First-principles data

| formula | space group | system | theory | remark | result |
|---|---|---|---|---|---|
| h-boron nitride | P63/mmc | +2% biaxial strain parallel to (0001) | rVV10 | - | mean electron mass 0.55 electron masses |
| wolframite-type ScTaO4 | P2/c | +1.5% uniaxial strain along [001] | DFT (PBE) | - | volume 12.0 Å³ per atom |
| InAl3O6 | Pm | - | DFT (PBE) | doubtful | hole mass (harmonic mean over directions) 2.619 m_e |
| Ti12Pb2TlSn | P-6m2 | - | rev-vdW-DF2 | - | density of states within about 0.4 eV of the Fermi level 1.253 states/eV per atom |
| MnSe2 (manganese diselenide) | Pa-3 | - | DFT (LDA) | - | volume 15.8 Å³ per atom |
| TaSiC2 | P3m1 | - | rev-vdW-DF2 | doubtful: it includes the strain energy of another functional's geometry | energy of formation -0.04 eV per atom |
| ordered In0.5Al0.5N | P3m1 | +1% axial strain in the [0001] direction | DFT (PBE) | - | energy relative to the unstrained cell 1.083 meV/atom; uniaxial stress, positive in tension 2.767 GPa |
| MoWRu4Co2 | P-6m2 | +1% biaxial strain in the (0001) plane | PET-OMat-S (machine-learned potential) | - | volume 13.9 Å³ per atom |
| YPt2Si2 | I4/mmm | - | PW91 | - | density of states within about 0.2 eV of the Fermi level 0.566 states/eV per atom |
| CdI2-type hafnium(IV) sulfide | - | -1.5% biaxial strain parallel to (0001) | MACE-MPA-0+D3(BJ) (machine-learned potential) | - | lowest optical phonon at the zone centre (negative if imaginary) 181.2 cm⁻¹ |
| LiNiOS | R3m | - | DFT (PBE) | - | computed band gap 0.00 eV |
| SbAgSn2In2 | P-6m2 | - | DFT (PBEsol) | doubtful: it includes the strain energy of another functional's geometry | energy of formation 0.09 eV per atom |